With DFT (r2SCAN), we obtain for an O atom (bonded to 2 In and 2 Zn; 3.03 Å from the defect) at an O vacancy holding two H (charge +2; as one H on metal and a hydroxyl; the missing O was bonded to 1 In and 3 Zn; nearest metals Zn at 1.9 Å, Zn at 1.9 Å, In at 2.4 Å, Zn at 2.5 Å and Zn at 3.0 Å) in amorphous indium-zinc oxide (1:3 In:Zn) (remark: such values missed their lab check; a learned potential made the glass) a quadrupole coupling C_Q of ¹⁷O of -1.73 MHz and a field-gradient asymmetry η of 0.61.
With r2SCAN+rVV10, we obtain for 12.5% Ge-substituted polar orthorhombic ZrO<sub>2</sub> (Pca21) with layer-by-layer dopant filling of adjacent cation planes normal to a (σ = 0, Zr<sub>28</sub>Ge<sub>4</sub>O<sub>64</sub> supercell) a density of 5.994 g/cm³ and an effective polar phonon frequency of 302 cm-1.
Calculations on the transition state of the gas-phase abstraction Mo((CH3)3CN)2(N(CH3)2)2 + H → Mo(CH3C(CH2)(CH3)N)((CH3)3CN)(N(CH3)2)2 + H2 (S = 1/2 pathway) with ωB97X-D3(BJ) yield a C-H distance (breaking bond) of 1.41 Å, a C-H Mayer bond order (breaking bond) of 0.42, a H-H distance (forming bond) of 0.92 Å and a H-H Mayer bond order (forming bond) of 0.57.
With DFT-PBEsol, we obtain for wurtzite-phase AlN in which 4.17% vacancies on the cation sublattice are compensated by 4.17% vacancies on the nitrogen sublattice (σ = 0, Al<sub>46</sub>N<sub>46</sub> supercell) (remark: the same calculation in r2SCAN+rVV10 missed its lab check) an optical permittivity perpendicular to c of 4.55 and an optical permittivity along c of 4.72.